Simulation summary

monoclinic Ca4YScTe6 (C2/m); PBEsol; cell volume per atom 29.0 A^3/atom
monoclinic Nb3RuCN3 (Pm); optB88-vdW; mean density of states in a window of roughly ±0.2 eV centred on EF 0.408 states/eV per atom
Ti2ZnN (P63/mmc), +2.4% uniaxial strain along [1-100]; r²SCAN; length of lattice vector c 13.24 Å; ρ 5.511 g/cm^3; nearest-neighbor distance averaged over all atoms 2.252 Å; minimum distance from N to its nearest neighbors 2.066 Å; distance from N to its farthest first-shell neighbor 2.096 Å; mean lateral strain ε_lat -0.485 %
hexagonal Zr3Ti3Ge2As (P-62m); HSE06; mean density of states in a window of roughly ±0.2 eV centred on EF 0.244 states/eV per atom